Calculated properties

Compound & Symmetry & Case & Method & Remark & Result \\
\hline
AlN & - & complex of a substitutional sulfur impurity at the nitrogen site and a substitutional silicon impurity at the aluminum site, lowest-energy configuration for each charge state & r²SCAN & not checked against measurements & relaxation volume ΔV_rel of the 0 charge state 13.5 Å^3; strain derivative of the formation energy in charge state 0 under tensile biaxial strain in the (001) plane -211 meV/%; strain derivative of the defect formation energy for uniaxial stress along [100] (tensile strain positive), charge state 0, minimum over defect orientations -95 meV/%; rate of change of the formation energy with uniaxial-stress tensile strain along [100], q = 0, highest value over orientations -36 meV/% \\
NbN & P-6m2 & C trapped at a vacancy of Nb, C coordination: 1 N, host N off-site & r²SCAN & rough, from a coarse k-mesh & Ω_rel -0.4 Å^3 \\
InP & - & chromium in an interstitial position, in the lowest-energy configuration along its migration path & HSE06 & the same calculation in r2SCAN missed its lab check & relaxation volume in charge state +1 with the Fermi level at the valence band maximum 11.5 Å^3; Ω_rel for q = +1 with EF at the conduction-band minimum 25.7 Å^3 \\
ZnO & - & complex of a substitutional tin impurity at the zinc site and an oxygen-site vacancy, lowest-energy configuration for each charge state & DD-r²SCAN & not checked against measurements & relaxation volume in charge state +2 with the Fermi level at the valence band maximum 9.8 Å^3; Ω_rel for q = +2 with EF at the conduction-band minimum 14.8 Å^3; slope of defect formation energy vs. (001) biaxial tensile strain, charge state +2, Fermi level at VBM -127 meV/%; minimum ∂E_form/∂ε over orientations, uniaxial tension along [100] with lateral relaxation, charge state +2, Fermi level at Ev -38 meV/%; max. dE_f/dε over orientations (uniaxial stress ∥ [100], tensile ε > 0, q = +2, EF = E_VBM) -33 meV/% \\
tetragonal GeO2 & - & substitutional chromium impurity at the germanium site, lowest-energy configuration for each charge state & HSE06 & not checked against measurements & relaxation volume ΔV_rel of the 0 charge state 0.0 Å^3 \\
HfSiO4 & I41/amd & N on O's site next to N on O's site, in its lowest form at each charge & HSE06 & not checked against measurements & relaxation volume ΔV_rel of the 0 charge state 1.7 Å^3; strain derivative of the formation energy in charge state 0 under tensile biaxial strain in the (001) plane 33 meV/%; strain derivative of the defect formation energy for uniaxial stress along [100] (tensile strain positive), charge state 0, minimum over defect orientations -10 meV/%; rate of change of the formation energy with uniaxial-stress tensile strain along [100], q = 0, highest value over orientations 42 meV/% \\
4H-SiC & - & complex of a substitutional beryllium impurity at the silicon site and a substitutional gallium impurity at the silicon site, lowest-energy configuration for each charge state & HSEsol & the spin is unsure; not checked against measurements & relaxation volume ΔV_rel of the 0 charge state 3.1 Å^3; strain derivative of the formation energy in charge state 0 under tensile biaxial strain in the (001) plane 16 meV/%; strain derivative of the defect formation energy for uniaxial stress along [100] (tensile strain positive), charge state 0, minimum over defect orientations -35 meV/%; rate of change of the formation energy with uniaxial-stress tensile strain along [100], q = 0, highest value over orientations 81 meV/% \\
Mo & Im-3m & iodine hopping between interstitial positions, at the energy maximum along the 3D migration pathway, I 8-fold coordinated by Mo, host Mo pushed off regular sites & r²SCAN & rough, from a coarse k-mesh & Ω_rel 32.3 Å^3 \\
rutile SnO2 & P42/mnm & complex of a substitutional niobium impurity at the tin site and a tin-site vacancy, lowest-energy configuration for each charge state & HSE06 & not checked against measurements & relaxation volume in charge state -3 with the Fermi level at the valence band maximum 8.1 Å^3; Ω_rel for q = -3 with EF at the conduction-band minimum -18.3 Å^3; slope of defect formation energy vs. (001) biaxial tensile strain, charge state -3, Fermi level at VBM -192 meV/%; strain derivative of the defect formation energy under uniaxial tension along [100], charge state -3, Fermi level at the VBM -40 meV/% \\
cubic BN & - & complex of a substitutional beryllium impurity at the boron site and a substitutional magnesium impurity at the boron site, lowest-energy configuration for each charge state & HSE06 & not checked against measurements & relaxation volume in charge state -1 with the Fermi level at the valence band maximum 12.4 Å^3; Ω_rel for q = -1 with EF at the conduction-band minimum 11.9 Å^3; minimum dE_f/dε over defect orientations for biaxial tensile strain in the (001) plane, q = -1, EF at the VBM -516 meV/%; upper bound over defect orientations of the formation energy change per unit tensile biaxial strain in the (001) plane, charge -1, Fermi level at VBM -434 meV/%; minimum ∂E_form/∂ε over orientations, uniaxial tension along [110] with lateral relaxation, charge state -1, Fermi level at Ev -275 meV/%; max. dE_f/dε over orientations (uniaxial stress ∥ [110], tensile ε > 0, q = -1, EF = E_VBM) -163 meV/% \\
β-Ga2O3 & C2/m & Ca on Ga's site next to F on O's site, in its lowest form at each charge & HSE06 & not checked against measurements & relaxation volume ΔV_rel of the 0 charge state 13.0 Å^3; strain derivative of the formation energy in charge state 0 under tensile biaxial strain in the (001) plane -229 meV/%; strain derivative of the defect formation energy under uniaxial tension along [100], charge state 0 -52 meV/% \\
Ti2AlC & P63/mmc & F trapped at a vacancy of Al, F in 3-fold Ti coordination & r²SCAN & rough, from a coarse k-mesh & Ω_rel -0.7 Å^3 \\
β-Si3N4 & P63/m & Hf on Si's site next to Hf on Si's site, in its lowest form at each charge & DD-r²SCAN & not checked against measurements & relaxation volume in charge state -2 with the Fermi level at the valence band maximum 24.1 Å^3; Ω_rel for q = -2 with EF at the conduction-band minimum 19.6 Å^3; slope of defect formation energy vs. (001) biaxial tensile strain, charge state -2, Fermi level at VBM -483 meV/%; minimum ∂E_form/∂ε over orientations, uniaxial tension along [100] with lateral relaxation, charge state -2, Fermi level at Ev -204 meV/%; max. dE_f/dε over orientations (uniaxial stress ∥ [100], tensile ε > 0, q = -2, EF = E_VBM) -43 meV/% \\
diamond (C) & - & complex of substitutional germanium and substitutional nitrogen, lowest-energy configuration for each charge state & r²SCAN & - & relaxation volume in charge state -1 with the Fermi level at the valence band maximum 13.1 Å^3; Ω_rel for q = -1 with EF at the conduction-band minimum 12.3 Å^3; minimum dE_f/dε over defect orientations for biaxial tensile strain in the (001) plane, q = -1, EF at the VBM -771 meV/%; upper bound over defect orientations of the formation energy change per unit tensile biaxial strain in the (001) plane, charge -1, Fermi level at VBM -437 meV/%; minimum ∂E_form/∂ε over orientations, uniaxial tension along [110] with lateral relaxation, charge state -1, Fermi level at Ev -510 meV/%; max. dE_f/dε over orientations (uniaxial stress ∥ [110], tensile ε > 0, q = -1, EF = E_VBM) -186 meV/% \\
zinc-blende GaAs & F-43m & As on Ga's site next to Mg on Ga's site, in its lowest form at each charge & DD-r²SCAN & - & relaxation volume in charge state -1 with the Fermi level at the valence band maximum 17.9 Å^3; Ω_rel for q = -1 with EF at the conduction-band minimum -0.4 Å^3; minimum dE_f/dε over defect orientations for biaxial tensile strain in the (001) plane, q = -1, EF at the VBM -98 meV/%; upper bound over defect orientations of the formation energy change per unit tensile biaxial strain in the (001) plane, charge -1, Fermi level at VBM -91 meV/%; minimum ∂E_form/∂ε over orientations, uniaxial tension along [110] with lateral relaxation, charge state -1, Fermi level at Ev -69 meV/%; max. dE_f/dε over orientations (uniaxial stress ∥ [110], tensile ε > 0, q = -1, EF = E_VBM) -21 meV/% \\
W & - & complex of substitutional molybdenum and a vacancy, in the lowest-energy configuration along its migration path & RPBE & a rival form or path lies close; the same calculation in PBEsol missed its lab check & Ω_rel -5.7 Å^3 \\
VSi2 & P6222 & N trapped at a vacancy of Si, N coordinated by 1 Si and 3 V & r²SCAN & rough, from a coarse k-mesh & Ω_rel 0.9 Å^3 \\
GaP & - & substitutional arsenic impurity at the gallium site, lowest-energy configuration for each charge state & DD-r²SCAN & the same atoms are lower as another defect; not checked against measurements & relaxation volume in charge state +2 with the Fermi level at the valence band maximum 4.3 Å^3; Ω_rel for q = +2 with EF at the conduction-band minimum -1.4 Å^3; slope of defect formation energy vs. (001) biaxial tensile strain, charge state +2, Fermi level at VBM -28 meV/%; strain derivative of the defect formation energy under uniaxial tension along [110], charge state +2, Fermi level at the VBM -14 meV/% \\
zircon-type ZrSiO4 & - & complex of a substitutional fluorine impurity at the oxygen site and a substitutional nitrogen impurity at the oxygen site, lowest-energy configuration for each charge state & DD-r²SCAN & not checked against measurements & relaxation volume in charge state +1 with the Fermi level at the valence band maximum 3.8 Å^3; Ω_rel for q = +1 with EF at the conduction-band minimum 8.1 Å^3 \\
cubic Y2O3 & Ia-3 & Hf on Y's site next to interstitial O, in its lowest form at each charge & HSE06 & not checked against measurements & relaxation volume in charge state -2 with the Fermi level at the valence band maximum 4.1 Å^3; Ω_rel for q = -2 with EF at the conduction-band minimum -5.2 Å^3 \\
ZnTe & - & substitutional copper impurity at the zinc site, lowest-energy configuration for each charge state & HSE06 & not checked against measurements & relaxation volume in charge state -1 with the Fermi level at the valence band maximum -8.0 Å^3; Ω_rel for q = -1 with EF at the conduction-band minimum -25.5 Å^3; slope of defect formation energy vs. (001) biaxial tensile strain, charge state -1, Fermi level at VBM 22 meV/%; strain derivative of the defect formation energy under uniaxial tension along [110], charge state -1, Fermi level at the VBM 11 meV/% \\
diamond-cubic Ge & Fd-3m & Ga on Ge's site next to a vacancy of Ge, in its lowest form at each charge & r²SCAN & - & relaxation volume in charge state -2 with the Fermi level at the valence band maximum -13.2 Å^3; Ω_rel for q = -2 with EF at the conduction-band minimum -28.1 Å^3; minimum dE_f/dε over defect orientations for biaxial tensile strain in the (001) plane, q = -2, EF at the VBM 55 meV/%; upper bound over defect orientations of the formation energy change per unit tensile biaxial strain in the (001) plane, charge -2, Fermi level at VBM 122 meV/%; minimum ∂E_form/∂ε over orientations, uniaxial tension along [110] with lateral relaxation, charge state -2, Fermi level at Ev -8 meV/%; max. dE_f/dε over orientations (uniaxial stress ∥ [110], tensile ε > 0, q = -2, EF = E_VBM) 62 meV/% \\
corundum (Al2O3) & - & complex of a substitutional carbon impurity at the aluminum site and a substitutional carbon impurity at the oxygen site, lowest-energy configuration for each charge state & DD-r²SCAN & not checked against measurements & relaxation volume in charge state -1 with the Fermi level at the valence band maximum 3.3 Å^3; Ω_rel for q = -1 with EF at the conduction-band minimum -4.8 Å^3; slope of defect formation energy vs. (001) biaxial tensile strain, charge state -1, Fermi level at VBM -46 meV/%; minimum ∂E_form/∂ε over orientations, uniaxial tension along [100] with lateral relaxation, charge state -1, Fermi level at Ev -27 meV/%; max. dE_f/dε over orientations (uniaxial stress ∥ [100], tensile ε > 0, q = -1, EF = E_VBM) -11 meV/% \\
Al2Y & Fd-3m & interstitial O next to a vacancy of Y & r²SCAN & - & Ω_rel (supercell size: 192 sites) 0.5 Å^3; shortest defect–Al distance 1.85 Å; d(O–vac) 1.97 Å; Q_Bader(O), defect atom -1.72 e \\
zinc-blende CdTe & F-43m & Bi on Cd's site, in its lowest form at each charge & HSE06 & not checked against measurements & relaxation volume in charge state +1 with the Fermi level at the valence band maximum 23.5 Å^3; Ω_rel for q = +1 with EF at the conduction-band minimum 37.2 Å^3; slope of defect formation energy vs. (001) biaxial tensile strain, charge state +1, Fermi level at VBM -41 meV/%; strain derivative of the defect formation energy under uniaxial tension along [110], charge state +1, Fermi level at the VBM -20 meV/% \\
TiAl & P4/mmm & helium hopping between interstitial positions, rate-limiting transition state for 3D diffusion, He with 1 Ti and 2 Al neighbors & r²SCAN & run without spin, though r2SCAN would give the crystal moments; rough, from a coarse k-mesh & Ω_rel 9.3 Å^3 \\
anatase TiO2 & I41/amd & F on O's site next to Y on Ti's site, in its lowest form at each charge & HSE06 & not checked against measurements & relaxation volume ΔV_rel of the 0 charge state 16.0 Å^3; strain derivative of the formation energy in charge state 0 under tensile biaxial strain in the (001) plane -212 meV/%; strain derivative of the defect formation energy for uniaxial stress along [100] (tensile strain positive), charge state 0, minimum over defect orientations -125 meV/%; rate of change of the formation energy with uniaxial-stress tensile strain along [100], q = 0, highest value over orientations -43 meV/% \\
Hf & P63/mmc & chlorine in an interstitial position, energetically preferred site, Cl with 6 neighboring Hf & r²SCAN & rough, from a coarse k-mesh & Ω_rel 17.9 Å^3 \\
GaN & - & complex of a substitutional fluorine impurity at the nitrogen site and a substitutional sulfur impurity at the nitrogen site, lowest-energy configuration for each charge state & r²SCAN & not checked against measurements & relaxation volume in charge state +1 with the Fermi level at the valence band maximum 18.6 Å^3; Ω_rel for q = +1 with EF at the conduction-band minimum 24.3 Å^3; slope of defect formation energy vs. (001) biaxial tensile strain, charge state +1, Fermi level at VBM -323 meV/%; minimum ∂E_form/∂ε over orientations, uniaxial tension along [100] with lateral relaxation, charge state +1, Fermi level at Ev -177 meV/%; max. dE_f/dε over orientations (uniaxial stress ∥ [100], tensile ε > 0, q = +1, EF = E_VBM) -18 meV/% \\
zinc-blende GaSb & F-43m & Si on Sb's site next to interstitial H, in its lowest form at each charge & HSE06 & not checked against measurements & relaxation volume ΔV_rel of the 0 charge state -2.1 Å^3; strain derivative of the formation energy in charge state 0 under tensile biaxial strain in the (001) plane 8 meV/%; strain derivative of the defect formation energy for uniaxial stress along [110] (tensile strain positive), charge state 0, minimum over defect orientations -6 meV/%; rate of change of the formation energy with uniaxial-stress tensile strain along [110], q = 0, highest value over orientations 14 meV/% \\
α-quartz SiO2 & P3221 & complex of a substitutional gallium impurity at the silicon site and a substitutional phosphorus impurity at the silicon site, lowest-energy configuration for each charge state & HSE06 & not checked against measurements & relaxation volume ΔV_rel of the 0 charge state 0.1 Å^3; strain derivative of the formation energy in charge state 0 under tensile biaxial strain in the (001) plane -3 meV/%; strain derivative of the defect formation energy for uniaxial stress along [100] (tensile strain positive), charge state 0, minimum over defect orientations -24 meV/%; rate of change of the formation energy with uniaxial-stress tensile strain along [100], q = 0, highest value over orientations 27 meV/% \\
CuAu-type In0.5Ga0.5As & - & complex of a substitutional tin impurity at the indium site and a gallium-site vacancy, ordered alloy, ground-state structure in each charge state & DD-r²SCAN & not checked against measurements & relaxation volume in charge state -2 with the Fermi level at the valence band maximum -13.6 Å^3; Ω_rel for q = -2 with EF at the conduction-band minimum -45.5 Å^3; slope of defect formation energy vs. (001) biaxial tensile strain, charge state -2, Fermi level at VBM 91 meV/%; min ∂E_form/∂ε for uniaxial stress along tetragonal [100], tension positive, minimum taken over orientations, charge state q = -2, εF = VBM 43 meV/%; formation energy change per unit tensile strain under uniaxial stress along [100] (tetragonal axes), highest value over orientations, q = -2, EF at the valence band maximum 46 meV/% \\